## TlCl3 (P-62c)
r²SCAN+rVV10 results
mean atomic volume: 27 Å^3/atom

## Th4Rh4PbSn (Pmmm)
r2SCAN results
mean atomic volume: 24 Å^3/atom

## ThRh2P2 (P4/nmm)
PBEsol results
mean atomic volume: 16 Å^3/atom

## SmPd2Au3 (R3m)
LDA results
mean atomic volume: 18 Å^3/atom